{"formula": "Cu3Ge", "sg": "I4/mmm", "xc": "DFT (r2SCAN)", "fraction of the positive contribution to thermal expansion canceled by modes with negative Grüneisen parameters at room temperature (r2SCAN) [%]": 0.00, "αV/3 at room temperature (r2SCAN, full QHA) [ppm/°C]": 22.5, "E·⟨αL⟩² (⟨αL⟩ from r2SCAN at room temperature) [J/(m³ K²)]": 50.5}
{"formula": "F2 In1 Li1", "sg": "I4/mcm, tetragonal", "xc": "r2SCAN+rVV10", "shear modulus μ [GPa]": 27, "E [GPa]": 72}
{"formula": "Cl3 Cu5 S2", "sg": "Cm, monoclinic", "xc": "r2SCAN, from the optical spectrum", "free-carrier plasma energy [eV]": 2.22}
{"formula": "Ca2OCl2", "sg": "Ibam", "xc": "hybrid DFT (HSE06)", "theoretical band-gap energy [eV]": 5.69}
{"formula": "wurtzite AlAs", "sg": "P63mc", "xc": "HSE06+D3", "theoretical smallest direct gap [eV]": 2.63, "ρ [g/cm³]": 3.82, "ΔE vs. competing phases [meV per atom]": 7, "observed": "AlAs (zincblende, F-43m): smallest direct gap = 2.95 eV (300 K), density = 3.76 g/cm³"}
{"formula": "Ir8 Lu3 Mg1 Sc4", "sg": "P4/mmm, tetragonal", "xc": "DFT (r2SCAN)", "enthalpy of formation [eV atom⁻¹]": -0.99}
{"formula": "Ca1 La4 O15 Ti4", "sg": "P-3c1, trigonal", "xc": "DFT (PBEsol)", "remark": "without LO-TO splitting", "ω_max(Γ) [cm^-1]": 771}
{"formula": "As1 Br2 Hf4 N4", "sg": "R-3m, rhombohedral", "xc": "r2SCAN+D4", "enthalpy of formation [eV atom⁻¹]": -1.77}